Simulation summary

| Formula | Space group | System | Functional | Remark | Result | measured |
|---|---|---|---|---|---|---|
| HgZnSeTe | P3m1 | (11-20) surface, 4.3 Å film | HSE06+D3(BJ) | - | E$_{vac}$ − E$_{VBM}$ 6.19 eV | - |
| zinc-blende AlAs | F-43m | (110) surface, 6.0 Å film | GGA-PBEsol | - | ⟨d$_{NN}$⟩ 2.447 angstrom; vertical distance between the film's topmost and bottommost nuclei 4.472 angstrom; minimum interatomic distance 2.433 angstrom | - |
| fluorite-type CoSi$_{2}$(110) slab | - | 9.4 Å thick | GGA-PBEsol | - | ⟨d$_{NN}$⟩ 2.285 angstrom; vertical distance between the film's topmost and bottommost nuclei 7.515 angstrom; minimum interatomic distance 2.281 angstrom | - |
| spinel MgO$_{4}$Rh$_{2}$ | - | - | GGA-PBE | - | formation energy -1.30 eV atom⁻¹ | - |
| Ga2BSb3 | Cc | - | optB88-vdW | - | calculated energy band gap 0.42 eV | - |
| orthorhombic AlLi$_{4}$O$_{6}$Ta(010) slab | Amm2 | 5.2 Å thick | GGA-PBEsol | - | ⟨d$_{NN}$⟩ 1.850 angstrom; vertical distance between the film's topmost and bottommost nuclei 3.769 angstrom; minimum interatomic distance 1.733 angstrom | - |
| Bi2Se3 | - | sheet | PBE+D3(BJ) | - | electron affinity (EA) 5.01 eV | - |
| InGa2NAs2 | P3m1 | neutral As vacancy (next to 4 Ga), 24-atom cell, from the pure elements | GGA-PBEsol | - | E$_{form}$ 2.53 eV | - |
| rhombohedral GeTe(11$\bar{2}$0) slab | - | 10.4 Å thick | HSE06@PBE | - | calculated energy band gap 0.80 eV | bulk GeTe (R3m): optical gap 0.5 eV |
| Ni4Al3Sn | Im-3m | neutral Sn vacancy, 32-atom cell | LDA | - | density of electronic states g(E) within roughly 0.4 eV on either side of the Fermi level 0.460 states/eV per atom | - |
| trigonal AlF$_{9}$In$_{2}$ | P$\bar{3}$m1 | - | GGA-PBEsol | doubtful | m$_{h}$* (harmonic average over directions) 2.748 m0 | - |
| hexagonal Al$_{4}$AsPS$_{3}$ | P$\bar{6}$m2 | - | GGA-PBE | - | mass density 2.904 g/cm3; ⟨d$_{NN}$⟩ 2.431 angstrom; cell parameter a 7.571 angstrom; c 3.571 angstrom; average nearest-neighbor distance around P (CN = 3) 2.397 angstrom; average nearest-neighbor distance around As (CN = 3) 2.662 angstrom | - |
| monoclinic SSb$_{2}$SeTe | P2/m | Hg incorporated on the Sb sublattice (next to 2 S, 1 Se and 3 Te), doped with 25% mercury | LDA | - | calculated widest gap in the density of states around E$_{F}$ 0.488 eV; calculated occupied-unoccupied gap 0.000 eV | - |
| Cu3Ni | Pm-3m | (111) surface, 6.1 Å film | AM05 | - | surface energy γ 2.18 J m⁻² | - |
| tetragonal ordered Ba$_{0.25}$Sr$_{0.75}$FCl | I4mm | - | PBE+D3(BJ) | - | m$_{h}$* (harmonic average over directions) 2.099 m0 | - |
| orthorhombic CaCo$_{4}$MgO$_{8}$ | Amm2 | - | PW91 | doubtful: it includes the strain energy of another functional's geometry | formation energy -1.54 eV atom⁻¹ | - |
| Zn6SeSTe4 | C222 | - | Stillinger-Weber (force field) | - | Voigt–Reuss–Hill shear modulus 28.15 GPa; aggregate Young's modulus Y (VRH) 74.63 GPa; highest Γ-point phonon frequency of the simulation cell 402.4 cm^-1; ΔE$_{mix}$ vs. I$\bar{4}$m2 Zn$_{3}$STe$_{2}$ and I$\bar{4}$m2 Zn$_{3}$SeTe$_{2}$ 0.085 meV atom⁻¹; Poisson's ratio (Hill) 0.326; longitudinal acoustic velocity (polycrystalline average) 4.492 km s⁻¹ | - |
| monoclinic Hf$_{3}$N$_{6}$TiZr$_{2}$(100) slab | C2/m | 4.7 Å thick | GGA-PBE | - | density of electronic states g(E) within roughly 0.2 eV on either side of the Fermi level 0.617 states/eV per atom | - |
| Ge2N2O | - | (110) film, about 9 Å thick, with As for the outermost N | r²SCAN | - | electron affinity (EA) 5.11 eV | - |
| MoSi3C4 | P3m1 | (11-20) surface, 6.2 Å film | MACE-MPA-0 (machine-learned potential) | - | surface energy γ 2.35 J m⁻² | - |
| alpha-SnO | P4/nmm | - | PBE+D3(BJ) | - | formation energy -1.35 eV atom⁻¹ | formation enthalpy -285 kJ/mol (298 K) |
| HfZr | - | (11-20) film, about 10 Å thick, with Ga for the outermost Hf | GGA-PBE | - | ⟨d$_{NN}$⟩ 2.971 angstrom; thickness d from the bottommost to the topmost atom 7.619 angstrom; nearest-neighbor distance between a substituted site and the rest of the film 2.914 angstrom | - |
| tetragonal HfO$_{2}$(100) slab | - | 3.6 Å thick | GGA-PBEsol | - | E$_{vac}$ − E$_{VBM}$ 6.13 eV | - |
| trigonal MoS$_{4}$V | P$\bar{3}$m1 | P incorporated on the S sublattice (site 3 of 4), doped with 4.17% phosphorus | PBE+D3(BJ) | - | density of electronic states g(E) within roughly 0.4 eV on either side of the Fermi level 0.312 states/eV per atom; spin polarization near E$_{F}$ -8.26 %; net μ$_{spin}$ per cell 4.453 μB; max. atomic spin moment m$_{s}$ 0.681 μB | - |
| rock-salt TiN | Fm-3m | - | GGA-PBE | - | density of electronic states g(E) within roughly 0.2 eV on either side of the Fermi level 0.406 states/eV per atom; mean magnitude of the group velocity on the Fermi surface 7.271 10⁵ m/s | - |
| InSbTe$_{3}$ | - | freestanding sheet | GGA-PBEsol | doubtful | work function 4.98 eV | - |
| MnP-type PW(100) slab | - | 8.6 Å thick | GGA-PBEsol | - | density of electronic states g(E) within roughly 0.2 eV on either side of the Fermi level 0.561 states/eV per atom | - |
| rhombohedral GaInO$_{4}$Zn(11$\bar{2}$0) slab | R3m | 6.6 Å thick | r2SCAN+D3(BJ) | - | surface energy γ 1.40 J m⁻² | - |
| tetragonal ordered Al$_{0.5}$In$_{0.5}$ | P4/mmm | - | r²SCAN | doubtful | density of electronic states g(E) within roughly 0.4 eV on either side of the Fermi level 0.406 states/eV per atom | - |
| demicheleite-(I) (BiIS) | - | - | AM05 | doubtful | m$_{h}$* (harmonic average over directions) 0.711 m0 | - |
| monoclinic ordered Hf$_{0.5}$Zr$_{0.5}$O$_{2}$(010) slab | P2$_{1}$/m | 7.1 Å thick | GGA-PBEsol | - | ⟨d$_{NN}$⟩ 2.008 angstrom; vertical distance between the film's topmost and bottommost nuclei 5.667 angstrom; minimum interatomic distance 1.990 angstrom | - |
| zinc-blende ZnS | F-43m | (110) surface, 3.9 Å film | GGA-PBE | - | calculated lowest direct bandgap 2.814 eV | bulk ZnS (zincblende, F-43m): band gap 3.8 eV (direct) |